Calculated properties

Cs2Cu2ZrSe4 [C222]
functional: AMSET (on HSE06's bands)
mobility of electrons in the photodiode: 21.0 cm²/(V s)
mobility of holes in the photodiode: 4.7 cm²/(V s)

ordered Ta0.25Nb0.75Te2 [P-6m2, No. 187]
functional: vdW-DF3-opt2
calculated band gap: 0.0 eV